{"compound": "surface reaction Ru(CH₂CHCHCH₂)(CO)₃_ads → Ru(CH₂CHCHCH)(CO)₃_ads + H_ads on Ru(0001) with 10.1 × 10¹⁴ cm⁻² of preadsorbed O", "system": "1.59 nm² cell", "method": "RPBE//rev-vdW-DF2", "remark": "a ligand is bound by another atom than usual; the reactant is unbound in this method, so this means little", "activation barrier relative to the adsorbed reactant [eV]": 1.21}
{"compound": "ferroelectric orthorhombic HfO₂", "system": "Al(Hf)–N(O) center, charge -1, spin 1/2, on the O site with 3 Hf at a mean 2.10 Å, about C1 symmetry, nucleus: Al with 5 O at 1.92 to 2.09 Å and 1 N at 1.97 Å, part of the defect, 1.97 Å from the atom with the most spin", "method": "DD-PBE0 on HSE06 geometries", "remark": "the electron may be partly the host's own", "²⁷Al nuclear quadrupole coupling constant (NQCC) [MHz]": -6.80, "spin density integrated over the atom's Voronoi cell [electrons]": -0.003}
{"compound": "AlMe2(OiPr) adsorbed on hydroxylated bixbyite In2O3(111), with 3.4 bridging OH per nm²", "system": "coverage 0.56 per nm², intact", "method": "r2SCAN+rVV10", "total Bader charge summed over the adsorbate atoms, net of nuclear charge [e]": 0.09, "ΔE_vac on adsorption [eV]": 0.25}
{"compound": "rutile TiO2", "space_group": "P42/mnm", "system": "Al on Ti's site next to F on O's site, charge +1, spin 1/2, about C1 symmetry, nucleus: O with 3 Ti at 1.93 to 1.98 Å, 2.74 Å from the atom with the most spin, mean of 2 alike", "method": "PBEsol on HSE06 geometries", "isotropic ¹⁷O HFCC [MHz]": -2.05, "A_dip(¹⁷O) (A∥ = A_iso + 2A_dip) [MHz]": -4.92, "¹⁷O quadrupolar coupling constant C_Q [MHz]": 0.92, "spin density integrated over the atom's Voronoi cell [electrons]": 0.030}
{"compound": "gas-phase protolysis Ir(acac)(cod) + (CH3)3CNH2 → Ir((CH3)3CNH)(cod) + Hacac", "system": "Hacac: acetylacetone (enol), acac: acetylacetonate, cod: 1,5-cyclooctadiene", "method": "ωB97X-D3(BJ)", "entropy of reaction at 298 K and 1 bar [J/(mol K)]": 14.4, "ZPE contribution to the enthalpy of reaction [kJ mol⁻¹]": -5.8}
{"compound": "Ga-Zn-O in the amorphous phase (Ga:Zn at. ratio 1:2)", "system": "Zn atom (bonded to 4 O at 1.93 to 2.09 Å), defect-free, quenched sample 5", "method": "HSE06 on r2SCAN geometries", "remark": "such values missed their lab check; a learned potential made the glass", "QCC C_Q for Zn-67 [MHz]": -24.7}
{"compound": "tetragonal P4mm PbTiO₃(001) ferroelectric capacitor with Pt(001) electrodes under short-circuit boundary conditions", "system": "17 cation planes thick, ending in PbO, fcc Pt strained to fit the film, abrupt single-domain model, with Ba in place of all the outermost cations at its top interface", "method": "RPBE on r2SCAN+rVV10 geometries", "remark": "not checked against measurements; carriers spilled into the film in r2SCAN+rVV10, so barriers and fields reflect a pinned band edge, not the interface", "interface-averaged electron Schottky barrier in the up-polarized state minus that in the down-polarized state [eV]": -0.61}
{"compound": "tetragonal SrTiO₃", "space_group": "No. 140", "system": "Re(Ti), charge 0, spin 3/2, about C4h symmetry, nucleus: Ti with 6 O at 1.93 to 1.96 Å, 3.92 Å from the atom with the most spin, mean of 6 alike", "method": "HSE06", "remark": "some of the distortion may be the host's own", "spin density integrated over the atom's Voronoi cell [electrons]": 0.043, "d-orbital spin population in the atom's PAW sphere [electrons]": 0.043}
{"compound": "rutile GeO₂", "system": "W(Ge), charge +1, spin 1/2, about D2h symmetry, nucleus: W with 6 O at 1.92 to 1.94 Å, part of the defect and with the most spin", "method": "HSE06", "remark": "transition-metal guests' couplings missed their lab check; much of the isotropic part may be the PAW potential's error; the PAW potential made test molecules' isotropic parts too large; the orbital term is left out, and may be large; the isotropic part lacks core polarization; in a test radical the isotropic part was over 25% off the all-electron value", "A_iso(¹⁸³W) [MHz]": -88.5}
{"compound": "3C-SiC:Mg (F-43m, [Mg] = 3.0×10²¹ cm⁻³, 6.25% of Si sites)", "system": "periodic array of neutral dopants, at the undoped r2SCAN lattice, no spin-orbit coupling", "method": "r²SCAN", "remark": "not checked against measurements; its carriers are neither clearly free nor bound; the valence band edge is ill-defined", "ΔE_VBM (doped − undoped, lowest sublevel, minority spin) [eV]": -0.378, "spectral weight of the lowest-energy component of the split valence band maximum in the minority-spin channel [%]": 49, "doping-induced valence-band-edge shift ΔE_v for the second-lowest split component (minority spin) [eV]": 0.696, "share of the valence-band-edge spectral weight in its second-lowest split component (minority spin) [%]": 47}
{"compound": "short-circuited Mo(110)/Hf₀.₅Zr₀.₅O₂(001)/Mo(110) capacitor with a polar Pca2_1 film", "system": "8 cation planes thick, ordered alloy, bcc Mo strained to fit the film, abrupt single-domain model, polarization counted from cubic fluorite, with Nb in place of the metal of the electrode's first plane at its top interface", "method": "PBEsol on r2SCAN+rVV10 geometries", "remark": "not checked against measurements; such voltages were far off in lab checks, mostly with the wrong sign", "V_bi at D = 0 (top electron barrier minus bottom) [V]": -0.41}
{"compound": "amorphous oxide with a metal composition of In:Ga:Zn = 10:1:1", "system": "In atom (bonded to 6 O at 2.13 to 2.23 Å), defect-free, quenched sample 6", "method": "r²SCAN", "remark": "such values missed their lab check, which had only other elements; a learned potential made the glass; the sign means little, as η is near 1", "indium-115 quadrupolar coupling C_Q [MHz]": 91, "quadrupole asymmetry parameter η": 0.98}
{"compound": "In-Zn-O in the amorphous phase (In:Zn at. ratio 1:1)", "system": "hydroxyl's O at an O vacancy holding two H (charge +2)", "method": "HSE06 on r2SCAN geometries", "remark": "such values missed their lab check; a learned potential made the glass; some sites aren't minima in HSE06; some sites include a lasting rearrangement of the glass", "mean magnitude of the ¹⁷O quadrupolar coupling constant C_Q over 7 sites [MHz]": 4.61, "smallest absolute ¹⁷O NQCC (C_Q) of 7 oxygen sites [MHz]": 3.64, "largest absolute ¹⁷O quadrupole coupling constant C_Q among 7 sites [MHz]": 5.85, "1σ scatter of absolute ¹⁷O C_Q values over 7 sites [MHz]": 0.83}
{"compound": "monolayer MoS2, with one top S in 16 missing", "system": "reaction TiCl4 → TiCl3* + Cl* (dissociative adsorption), 1.40 nm² cell", "method": "transition-state theory on r2SCAN+rVV10", "remark": "this method missed its lab check on barriers; a spin crossing wasn't calculated; the saddle may be that of another motion", "log10 r (r in s⁻¹ per free site), from the gas phase at 1 Torr and 100 °C": -5.4, "log10 r (r in s⁻¹ per free site), from the gas phase at 1 Torr and 200 °C": -4.1, "log10 r (r in s⁻¹ per free site), from the gas phase at 1 Torr and 300 °C": -3.3, "log10 r (r in s⁻¹ per free site), from the gas phase at 1 Torr and 400 °C": -2.6, "log10 of the rate constant in s⁻¹ from the adsorbed state at 100 °C": -0.1, "log10 of the rate constant in s⁻¹ from the adsorbed state at 200 °C": 2.4}
{"compound": "Ge(111):Br with one Br per top Ge", "system": "etch step (*Ge)3GeBr + HCl(g) → (*Ge)2GeBrCl + *GeH (HCl breaking the Ge-Ge back bond), 1.25 nm² cell", "method": "r2SCAN+rVV10", "Ge-Cl separation at the saddle point (bond formed in the reaction) [Å]": 2.31, "Ge-H separation at the saddle point (bond formed in the reaction) [Å]": 1.75, "chlorine-hydrogen distance in the transition-state geometry, for the bond that breaks [Å]": 1.51, "Ge-Ge interatomic distance at the saddle point, a bond the reaction breaks [Å]": 3.05, "minimum possible magnitude of the TS imaginary frequency [cm⁻¹]": 515}
{"compound": "In-Zn-O in the amorphous phase (In:Zn at. ratio 2:1)", "system": "O atom (bonded to 3 In; 3.39 Å from the defect) at an O vacancy holding two H (charge +2; as one H on metal and a hydroxyl; the missing O was bonded to 4 In; nearest metals In at 1.9 Å, In at 2.4 Å, In at 2.5 Å, In at 2.9 Å and Zn at 3.5 Å)", "method": "r²SCAN", "remark": "not checked against measurements; a learned potential made the glass; without the cell's charged background, about 0.2 eV higher per unit of positive charge; with the core hole its sign may differ", "initial-state O 1s binding energy relative to the average for oxygen in the defect-free film [eV]": -0.12, "initial-state O 1s core-level binding energy shift relative to the same atom in the defect-free structure [eV]": 0.14}
{"compound": "clean MgO(100)", "system": "reaction MgCl2* + DME(g) → MgCl2(DME)* (DME = 1,2-dimethoxyethane) at a top Mg atom (originally bonded to 5 O), 1.41 nm² cell", "method": "r2SCAN+rVV10", "remark": "not checked against measurements; a state may be metastable", "ΔE_uptake of the ligand [eV]": -1.31}
{"compound": "alpha-Al2O3", "space_group": "R-3c", "system": "C on O's site next to Mg on Al's site, charge -1, spin 1, about C1 symmetry, nucleus: Mg with 5 O at 1.93 to 2.17 Å and 1 C at 2.20 Å, part of the defect, 2.2 Å from the atom with the most spin", "method": "PBEsol on HSE06 geometries", "remark": "the isotropic part lacks core polarization", "isotropic hyperfine constant a(²⁵Mg) [MHz]": -6.63, "²⁵Mg axial hyperfine parameter b (A∥ = a + 2b) [MHz]": -1.23}
{"compound": "amorphous Ga-Zn oxide (Ga:Zn = 1:1)", "system": "O atom (bonded to 1 Ga and 3 Zn; 2.89 Å from the defect) at interstitial H (charge -1; as H on metal; nearest metals Zn at 1.6 Å, Zn at 2.0 Å, Zn at 3.2 Å, Ga at 3.2 Å and Zn at 3.5 Å)", "method": "r²SCAN", "remark": "not checked against measurements; a learned potential made the glass; usually not the lowest form at this charge; without the cell's charged background, about 0.2 eV higher per unit of positive charge; with the core hole its sign may differ", "initial-state O 1s binding energy relative to the average for oxygen in the defect-free film [eV]": 0.35, "initial-state O 1s core-level binding energy shift relative to the same atom in the defect-free structure [eV]": -0.30}
{"compound": "a single Pt adatom at a B step (with a triangular microfacet) of Au(111)", "method": "r2SCAN+rVV10", "remark": "this method missed its lab check on metal adatoms; probably depends on the cell's size; one such structure, met by chance", "adsorption energy relative to the gas-phase atom after incorporation into or restructuring of the surface [eV]": -5.366}
{"compound": "cubic Y2O3", "space_group": "Ia-3, no. 206", "system": "Mn incorporated on the Y sublattice, charge -1, spin 5/2, on the Y site with 6 O at a mean 2.28 Å, about S6 symmetry, nucleus: O with 3 Y at 2.22 to 2.29 Å and 1 Mn at 2.30 Å, 2.3 Å from the atom with the most spin, mean of 6 alike", "method": "PBEsol on HSE06 geometries", "isotropic ¹⁷O HFCC [MHz]": -5.89, "A_dip(¹⁷O) (A∥ = A_iso + 2A_dip) [MHz]": -0.84, "¹⁷O quadrupolar coupling constant C_Q [MHz]": -1.73, "spin density integrated over the atom's Voronoi cell [electrons]": 0.056}
{"compound": "amorphous SiO₂ with 4.1 OH/nm²", "system": "band of the rock of CH2 bonded to C and N (mixed with the rock of CH3 bonded to C; one mode per cell) at the reacting site after the step (O)2Hf(NEtMe)2* + H2O → (O)2Hf(NEtMe)(OH)* + HNEtMe (earlier: Hf(NEtMe)4 binds at O-H and loses NEtMe as HNEtMe, then the grafted group loses NEtMe as HNEtMe to another O-H), 1.5 nm² cell", "method": "PBEsol", "remark": "not checked against measurements; one small patch, and a learned potential made the glass; the product may have lower forms; rough, from few k-points", "I_IR per cell (in-plane, x + y) [km/mol]": 6.5}
{"compound": "[Bi(C₃H₄N₂)(H₂O)₇]^3+ + C₃H₄N₂ <=> [Bi(C₃H₄N₂)₂(H₂O)₆]^3+ + H₂O (aqueous)", "system": "ligand, in any protonation state: pyrazole", "method": "PBE0-D3(BJ)/SMD//B3LYP-D4 with no outer waters", "remark": "the same calculation in ωB97M-V/SMD missed its lab check; the method's mean absolute error on like measurements is 10.0 log units", "common logarithm of the equilibrium binding constant at 25 °C": -0.8}
{"compound": "amorphous InGaZnO₄ quenched at 3 K/ps", "system": "In atom (neighbours O at 2.03, 2.11 and 2.18 Å; H at 1.77 Å; nearest metal In at 3.06 Å; 1.77 Å from the defect) at an O vacancy with one H 2.5 Å away (charge 0; as H on metal; the missing O was bonded to 3 In; the metals nearest to the vacant site are In at 2.1 Å, In at 2.1 Å, In at 2.2 Å, Zn at 2.9 Å and Ga at 3.5 Å)", "method": "r²SCAN", "remark": "a learned potential made the glass; it may ionize in a larger cell; this form is never the stable one in HSE06", "N_s↑ − N_s↓ in the atom's PAW sphere [electrons]": 0.014, "atomic p spin population (PAW sphere) [electrons]": 0.026, "d-orbital spin population in the atom's PAW sphere [electrons]": 0.010}
{"compound": "oxygen vacancy (V_O) in amorphous indium germanium oxide with In:Ge = 5:1", "system": "Fermi level at the conduction band minimum, against ½O2", "method": "HSE06", "remark": "a learned potential made the glass; not checked against measurements; some of its traps are shallow in r2SCAN, and may ionise in a larger cell; at some sites another trap is over 1 eV lower", "site-to-site standard deviation of the formation energy in charge state 0 [eV]": 0.39}
{"compound": "C_i near the interface of nitrided SiO₂ with polar-face 4H-SiC", "system": "0.6 Å into the amorphous SiO2 from interface 2, the C face, (000-1), of 4H-SiC against nitrided SiO2, bonded to 2 C at charge +2, bonded to 1 C + 3 Si at charge -2", "method": "HSE06", "remark": "one site in one model; its depth differs with its charge", "net spin polarization N↑ − N↓ in charge state -1 [Bohr magnetons]": 1, "nearest-neighbour distance of the C atom (C–C), q = -1 [Å]": 1.494, "partial charge of the carbon atom from intrinsic atomic orbitals, charge state -1 [e]": -0.81, "largest Hirshfeld atomic magnetic moment, on C, in charge state -1 [Bohr magnetons]": 0.45}
{"compound": "(Y, Al) co-substituted perovskite BaTiO₃ (3 Y on Ba sites and 3 Al on Ti sites per 8 formula units)", "system": "one quasi-random cell, stress-free", "method": "r2SCAN+rVV10", "remark": "not checked against measurements", "total energy minus the combined energy of 0.625 BaTiO₃ and 0.375 YAlO₃, each in the perovskite structure [meV per formula unit]": 424.2}
{"compound": "diffusion of the pair of substitutional Mn and a vacancy on Si sites along the Σ11 (113)[1-10] symmetric tilt grain boundary in fluorite NiSi2", "method": "RPBE", "remark": "not checked against measurements", "migration energy along [11̄0] [eV]": 1.67, "migration energy along [332̄] [eV]": 2.00, "excess migration barrier over bulk for the easiest direction [eV]": 0.44, "migration barrier in the easiest direction minus the bulk's, plus the segregation energy [eV]": -0.42}
{"compound": "solid Pt(C9H5F5NO)2 (C9H5F5NO has SMILES [O-]C(=Cc1ccccn1)C(F)(F)C(F)(F)F)", "system": "molecular crystal, space group P21/c, 2 formula units per primitive cell, hypothetical packing copied from the Pd analogue", "method": "rev-vdW-DF2", "lowest zone-center optical phonon frequency [cm⁻¹]": 23}
{"compound": "reaction Al(N(CH3)2)3* → Al(N(CH3)2)2* + N(CH3)2* on Al/Sc-terminated Al3Sc(111) precovered with 3.4 N(CH3)2 per nm²", "system": "2.03 nm² cell", "method": "RPBE//rev-vdW-DF2", "remark": "the layer rearranges into a higher form than its reference, and a lower one may exist; it binds differently on the clean surface", "ΔE_TS relative to the clean surface (gas-phase reference for both) [eV]": 2.50}
{"compound": "Si–Si oxidation reaction between the HO₂⁻ anion and the SiF₃–SiH₂F molecular cluster model of silicon in water", "system": "3 further explicit waters, etchant at 1 mol/L, multistep oxidation", "method": "ωB97M-V/SMD//B3LYP-D4", "remark": "this method missed its lab check", "electronic complexation energy (reactant complex minus separated reactants) [kJ mol⁻¹]": -45.2, "relative electronic energy of TS1 (Si–O formation and 2 H transfers, separated reactants taken as zero) [kJ mol⁻¹]": -44.3, "electronic energy change from the separated reactants to the first intermediate (adduct) [kJ mol⁻¹]": -151.2, "electronic energy of the second transition state relative to the separated reactants (Si-O forms, Si-O breaks and H transfer) [kJ/mol]": -98.3, "electronic energy of the second intermediate relative to the separated reactants (with the bond whole) [kJ/mol]": -134.6, "electronic energy of the third transition state relative to the separated reactants (Si-O forms, Si-Si breaks, O-O breaks and H transfer) [kJ/mol]": -103.1}
{"compound": "cubic TiN", "space_group": "No. 225", "system": "open step along [11-2] on the Ti-ended (111) surface, unreconstructed, one layer high, from the vicinal (243) surface with terraces 8.9 Å wide, second lowest-energy edge termination in PBEsol at midway chemical potentials, whose least coordinated atom is Ti with 2 neighbours, stoichiometric", "method": "LDA on rescaled PBEsol geometries", "remark": "the same calculation in r2SCAN+rVV10 missed its lab check; the unreconstructed terrace may be unstable against steps", "ledge formation energy per edge repeat unit [meV]": 769, "formation energy per unit length of step edge [meV/Å]": 150.1}